Computed values

formula; symmetry; system; functional; result
ZnMgSe2; Pmc21, orthorhombic; point defect Cl_{Se} (site 2 of 2), on 1 of 16 sublattice sites; r2SCAN+D3(BJ); substitutional energy 1.3 eV
Zn5MgSSe5; Pm, monoclinic; -; B1WC; calculated electronic band gap 2.4 eV
Ni3Ti3Ge2Si; P-62m, hexagonal; (10-10) slab, film 21.3 angstroms in thickness; r²SCAN; "nearest-neighbor distance averaged over all atoms 2.433 Å; z_max − z_min of the slab's atomic positions 20.13 Å; minimum nearest-neighbour distance 2.325 Å"
Mo4TiS8Se2; -; neutral point defect Se_{Mo} (site 3 of 4) in a sheet, supercell of 30 atoms; r2SCAN+SOC; "calculated max. energy gap near E_F 0.545 eV; calculated highest occupied to lowest unoccupied eigenvalue gap 0.048 eV"